First-principles data

Compound; Symmetry; System; Method; Remark; Result
Ba2VO3H; Immm, no. 71; under 6 GPa; r2SCAN+rVV10; -; total magnetic moment per atom 0.00 μB per atom
Ca2ZrTiO6; P4/mmm, no. 123; -; WC; -; theoretical direct band gap 1.964 eV
NbSn3S5Se3; Cm, no. 8; -; DFT (PBEsol); -; average volume per atom 23.9 Å³/atom
YCo2Ge2; I4/mmm, no. 139; -; hybrid DFT (HSE06); -; enthalpy of formation -0.47 eV per atom
Ta3WB3; R3m; +0.75% uniaxial strain along [0001]; DFT (PBEsol); -; "density of electronic states g(E) within roughly 0.2 eV on either side of the Fermi level 0.428 states/eV per atom; strain energy Es 0.606 meV/atom; stress along the uniaxial loading direction (positive for tension) 2.081 GPa"
Ti3SiGe; Cmcm; -; DFT (r2SCAN); -; "density 4.881 g/cm³; average nearest-neighbor distance 2.505 Å; lattice parameter a 4.072 Å; unit-cell edge length b 9.388 Å; lattice constant c 8.696 Å; Ge-site bond length averaged over the 6 nearest neighbours 2.500 Å"
KCaNb2O6; Cmmm, no. 65; -; DFT (r2SCAN); -; density of electronic states g(E) within roughly 0.2 eV on either side of the Fermi level 0.182 states/eV per atom
Nb2Ru; P-3m1, no. 164; -; hybrid DFT (HSE06); -; "elastic stiffness coefficient c33 353.1 GPa; elastic stiffness coefficient c44 136.2 GPa; Voigt-Reuss-Hill Poisson ratio ν_VRH 0.305; polycrystalline longitudinal sound velocity 6.242 km s⁻¹; polycrystalline shear wave velocity 3.306 km s⁻¹; Debye temperature from elastic constants 435.5 K"
C4Cl3CoO4Si; R3, no. 146; under uniaxial strain of -0.75% in the [11-20] direction; HSE06+D3; -; "lattice constant c 8.975 Å; density 1.954 g/cm³; average nearest-neighbor distance 1.469 Å; shortest O–neighbor distance in the first coordination shell 1.135 Å; maximum distance from O to its first-shell neighbors 1.142 Å; mean lateral strain ε_lat 0.329 %"
Mo4IrRhCu2; P4/mmm; -4.5% biaxial strain in the (001) plane, other dimensions held; DFT (PBEsol); -; theoretical E_gap 0.00 eV
Ni8FeCo; Cmmm, no. 65; -; DFT (PBEsol); -; theoretical E_gap 0.00 eV
Ba2PtCuAl4; Amm2, no. 38; -; SevenNet-l3i5 (machine-learned potential); -; bulk modulus 48 GPa
KCN; Cc; at 0.5 GPa; DD-r2SCANH; -; theoretical E_gap 10.04 eV
Sn2Ta2SSe7; P3m1, no. 156; biaxially strained by -1.6% in the (0001) plane; rev-vdW-DF2; -; average volume per atom 23.2 Å³/atom
CsRbLi2Te2; P4mm, no. 99; -; MACE-MPA-0 (machine-learned potential); -; bulk modulus 16 GPa
Al4Ni3Ag; P-4m2, no. 115; under uniaxial strain of -0.8% in the [001] direction; EAM (force field); -; "strain energy Es 0.181 meV/atom; stress along the uniaxial loading direction (positive for tension) -0.467 GPa"
Co2PdPtFe8; C2/m, no. 12; -; DFT (r2SCAN); -; bulk modulus 182 GPa
LuAu3As2; C2/m, no. 12; -; WC; -; density of electronic states g(E) within roughly 0.4 eV on either side of the Fermi level 0.226 states/eV per atom
Y2SiCrO8; I-4, no. 82; -; DFT (r2SCAN); -; enthalpy of formation -3.02 eV per atom
Ge5Si7C4; Pm, no. 6; -; MACE-MPA-0 (machine-learned potential); -; bulk modulus 120 GPa
Ca2ZrSnO6; Pmm2, no. 25; -; SevenNet-l3i5 (machine-learned potential); -; average volume per atom 14.2 Å³/atom
Ta2RhAuCo2Cd2; P-4m2, no. 115; biaxially strained by +3% in the (110) plane; DFT (r2SCAN); -; "density of electronic states g(E) within roughly 0.4 eV on either side of the Fermi level 0.537 states/eV per atom; spin polarization near the Fermi level 4.10 %; maximum spin magnetic moment on a single atom 1.624 μ_B"
BaAl2HfO6; R-3, no. 148; -; hybrid DFT (HSE06); -; theoretical E_gap 5.58 eV
In2Si2O7 (indium pyrosilicate); P21/m, no. 11; uniaxial [100] strain of +1.5%, laterally clamped; DFT (PBEsol); doubtful; directionally averaged hole effective mass (harmonic mean) 3.631 m0